crystal & method & remark & thermochemical threshold energy at 0 K [eV] \\
\hline
the gas-phase dissociative ionization e⁻ + MoOClBr → MoClBr + O⁺ + 2 e⁻ & B2GP-PLYP-D3(BJ)//ωB97X-D3(BJ) & not checked against measurements & 20.54 \\